{"compound": "Bi2Sr2O7", "space_group": "Imma, no. 74", "method": "HSE", "remark": "without LO-TO splitting", "highest zone-center phonon frequency [cm⁻¹]": 714}
{"compound": "In2GaZnAu4Ba2", "space_group": "C222, no. 21", "method": "GGA-PBEsol", "remark": "without LO-TO splitting", "highest zone-center phonon frequency [cm⁻¹]": 157}
{"compound": "ordered Ba0.25Ca0.75Si2", "space_group": "R32, no. 155", "method": "HSE", "formation energy [eV per atom]": -0.33}
{"compound": "FeNb5", "space_group": "P4/mmm, no. 123", "method": "GGA-PBEsol", "density of states within about 0.2 eV of the Fermi level [states/eV per atom]": 0.954, "spin polarisation near the Fermi level [%]": 5.84, "shear modulus (Hill average) [GPa]": 41.34, "Young's modulus (Hill average) [GPa]": 115.7, "elastic constant C11 [GPa]": 268.0, "elastic constant C12 [GPa]": 170.9}
{"compound": "Sc2CuAsS2", "space_group": "I-4m2, no. 119", "method": "DFT-LDA", "mean electron effective mass [electron masses]": 1.06}
{"compound": "Al2Na2P2S", "space_group": "C2/m, no. 12", "method": "GGA-PBEsol", "formation energy [eV per atom]": -0.72}
{"compound": "CaZn2As2", "space_group": "P-3m1", "system": "-1% biaxial strain in the (0001) plane", "method": "GGA-PBEsol", "hole mass (harmonic mean over directions) [m_e]": 0.147, "energy relative to the unstrained cell [meV/atom]": 2.192, "mean in-plane stress, positive in tension [GPa]": -1.628}
{"compound": "PtZrS3Te", "space_group": "P3m1, no. 156", "system": "(0001)-plane biaxial strain: -0.5%", "method": "HSE06+D3(BJ)", "theoretical smallest direct gap [eV]": 0.941, "energy relative to the unstrained cell [meV/atom]": 0.580, "mean in-plane stress, positive in tension [GPa]": -0.852}
{"compound": "InGaTe3", "space_group": "Cmc21", "method": "HSE06+D3(BJ)", "theoretical band gap [eV]": 0.92}
{"compound": "SnPb4S4Se", "space_group": "R-3m, no. 166", "system": "(0001)-plane biaxial strain: -1%", "method": "GAM", "volume [Å³ per atom]": 28.7}
{"compound": "Ba2LaTaO6", "space_group": "C2/m", "system": "-1% biaxial strain in the (001) plane", "method": "HSE", "theoretical band gap [eV]": 5.08}
{"compound": "YSi", "space_group": "P2_1/m, no. 11", "method": "HSEsol", "theoretical band gap [eV]": 0.00, "lab value": "YSi (Cmcm): band gap 0 eV (metallic, no gap)"}
{"compound": "LiSrSb", "space_group": "P-6m2, no. 187", "method": "r²SCAN", "lowest optical phonon at the zone centre (negative if imaginary) [cm⁻¹]": 88.66}
{"compound": "Ba2LaNbO6", "space_group": "R-3", "system": "+0.8% biaxial strain in the (0001) plane", "method": "MACE-MPA-0 (machine-learned potential)", "energy relative to the unstrained cell [meV/atom]": 1.356, "mean in-plane stress, positive in tension [GPa]": 1.631}
{"compound": "ZrOSe", "space_group": "P4/nmm, no. 129", "system": "in the ZrOS lattice", "method": "DFT-LDA", "remark": "doubtful: the gap is so narrow that the bands may be crossed or inverted", "theoretical smallest direct gap [eV]": 0.023}
{"compound": "RhRbO2", "space_group": "R-3m, no. 166", "method": "ωB97X", "theoretical band gap [eV]": 8.49}
{"compound": "AlCuNi2", "space_group": "I4/mmm, no. 139", "method": "r²SCAN", "resistivity at 300 K [μΩ cm]": 4.2}
{"compound": "AlAs", "system": "+3% shear, axes [001] and [110]", "method": "r²SCAN", "theoretical band gap [eV]": 1.66, "lab value": "unstrained AlAs (cubic, F-43m): band gap 2.16 eV (indirect)"}
{"compound": "Al3B2Sb5", "space_group": "R3m", "method": "r²SCAN", "formation energy [eV per atom]": 0.16}
{"compound": "CdCu2GeS2Se2", "space_group": "Fmm2, no. 42", "method": "r²SCAN", "lowest optical phonon at the zone centre (negative if imaginary) [cm⁻¹]": 52.37}
{"compound": "Ga2In5P7", "space_group": "I-4m2, no. 119", "method": "HSE", "volume [Å³ per atom]": 24.1}
{"compound": "MnCoAl", "space_group": "P4/nmm", "method": "GGA-PBEsol", "net magnetic moment [μB per atom]": 0.51}
{"compound": "NbTa2TiC4", "space_group": "Pmm2, no. 25", "method": "HISS", "density of states within about 0.2 eV of the Fermi level [states/eV per atom]": 0.260}
{"compound": "MoNiSi", "space_group": "Imma", "method": "HSE", "theoretical band gap [eV]": 0.00}